- Ag1 Nb1 Zr2 (P4/mmm): LDA+SOC density of states within about 0.2 eV of the Fermi energy 1.055 states/eV per atom, Fermi velocity averaged over the Fermi surface 3.261 10⁵ m/s
- Au1 Ti1 Zr2 (P4/mmm), +1.6% (100) biaxial strain, out-of-plane dimension fixed: DFT (PBEsol) density of states within about 0.2 eV of the Fermi energy 0.911 states/eV per atom, Fermi velocity averaged over the Fermi surface 2.493 10⁵ m/s, strain energy 8.399 meV/atom, average in-plane stress (tensile positive) 4.199 GPa
- Co3 Fe5 (R32): r2SCAN+rVV10 density of states within about 0.2 eV of the Fermi energy 0.325 states/eV per atom, degree of spin polarisation around E_F -23.80 %, maximum local spin moment 2.887 μB
- Nb3CrC4 (Pm-3m), -2% biaxial strain in the (001) plane: hybrid DFT (HSE06) density of states within about 0.2 eV of the Fermi energy 0.244 states/eV per atom, degree of spin polarisation around E_F -16.56 %, maximum local spin moment 2.442 μB, strain energy 20.44 meV/atom, average in-plane stress (tensile positive) -16.39 GPa
- In1 Pd3 (Pm-3m), +1.5% (111) biaxial strain, out-of-plane dimension fixed: OFR2 density of states within about 0.2 eV of the Fermi energy 0.828 states/eV per atom, Fermi velocity averaged over the Fermi surface 3.461 10⁵ m/s, strain energy 7.920 meV/atom, average in-plane stress (tensile positive) 5.210 GPa
- Ni1 Rh1 Sr1 (Imma), cell parameters taken from CaRhNi: DFT (r2SCAN) density of states within about 0.2 eV of the Fermi energy 0.648 states/eV per atom, unscreened plasma energy averaged over polarisation directions 4.099 eV, ρ × λ (directional average) 12.96 10⁻¹⁶ Ω m²
- Cu2 Hf1 (P6/mmm): TM density of states within about 0.2 eV of the Fermi energy 0.477 states/eV per atom, Fermi velocity averaged over the Fermi surface 4.517 10⁵ m/s
- Ir1 Nb1 Ta1 Ti1 (F-43m), under biaxial strain of -1.5% in the (001) plane: r2SCAN+SOC density of states within about 0.2 eV of the Fermi energy 0.698 states/eV per atom, Fermi velocity averaged over the Fermi surface 3.675 10⁵ m/s, strain energy 8.518 meV/atom, average in-plane stress (tensile positive) -5.758 GPa
- Cu1 O1 (P42/mmc), cell parameters taken from AgO: hybrid DFT (HSE06) density of states within about 0.2 eV of the Fermi energy 0.417 states/eV per atom, Fermi velocity averaged over the Fermi surface 3.835 10⁵ m/s
- Nb2 Pd1 (Fmmm), +1% (100) biaxial strain, out-of-plane dimension fixed: DFT (PBEsol) density of states within about 0.2 eV of the Fermi energy 0.731 states/eV per atom, Fermi velocity averaged over the Fermi surface 4.988 10⁵ m/s, strain energy 4.334 meV/atom, average in-plane stress (tensile positive) 4.113 GPa
- ordered SnS0.5Se0.5Te (Pm): r2SCAN+D3(BJ) density of states within about 0.2 eV of the Fermi energy 0.191 states/eV per atom
- Co1 O6 Sn2 Zn1 (R3): PBEsol+SOC density of states within about 0.2 eV of the Fermi energy 0.237 states/eV per atom, maximum local spin moment 2.579 μB, largest single-atom μ_orb (magnitude) 0.157 μB